Relaxed structures from a DFT study of the gas-phase abstraction Rh(MeCp)(chd) + Br → Rh(cyclo[CH2CHCHCHCHCH])(MeCp) + HBr; chd: 1,3-cyclohexadiene

They can include metastable forms and fragments. Learned potentials proposed many of the starting structures.

A free molecule (12 C, 14 H and 1 Rh atoms, doublet), relaxed in ωB97X-D3(BJ):
27
pbc="F F F"
Rh 0.175 -0.283 -0.285
C -3.085 0.118 0.22
H -4.068 0.182 -0.275
H -2.907 1.072 0.739
H -3.14 -0.678 0.978
C -2 -0.16 -0.779
C -1.565 -1.443 -1.224
H -1.928 -2.401 -0.85
C -0.545 -1.253 -2.206
H -0.009 -2.043 -2.732
C -0.394 0.148 -2.427
H 0.293 0.614 -3.132
C -1.271 0.83 -1.531
H -1.417 1.907 -1.464
C 1.84 -1.218 0.668
H 2.115 -2.256 0.47
C 2.736 -0.145 0.215
H 3.507 -0.406 -0.518
C 2.621 1.134 0.647
H 3.324 1.893 0.289
C 1.542 1.543 1.617
H 1.092 2.495 1.289
H 1.977 1.744 2.619
C 0.462 0.475 1.682
H -0.422 0.728 2.278
C 0.824 -0.906 1.613
H 0.243 -1.693 2.1

The reactants' complex (1 Br, 12 C, 15 H and 1 Rh atoms, doublet), relaxed in ωB97X-D3(BJ):
29
pbc="F F F"
Rh -0.474 -0.002 -0.186
C -2.089 1.471 -2.699
H -1.192 2.012 -3.03
H -2.719 1.257 -3.579
H -2.643 2.13 -2.017
C -1.719 0.19 -2.018
C -2.503 -0.489 -1.017
H -3.421 -0.11 -0.569
C -1.818 -1.672 -0.659
H -2.135 -2.398 0.09
C -0.633 -1.768 -1.485
H 0.089 -2.585 -1.474
C -0.609 -0.649 -2.352
H 0.161 -0.417 -3.087
C 0.779 -1.22 1.138
H 0.339 -2.217 1.054
C 2.205 -1.079 0.781
H 2.676 -1.889 0.216
C 2.902 0.014 1.128
H 3.954 0.1 0.835
C 2.271 1.177 1.841
H 2.034 1.945 1.083
H 2.997 1.639 2.53
C 0.988 0.811 2.6
H 1.251 0.397 3.593
H 0.392 1.716 2.778
C 0.153 -0.257 1.928
H -0.779 -0.526 2.436
Br -0.456 2.419 0.143
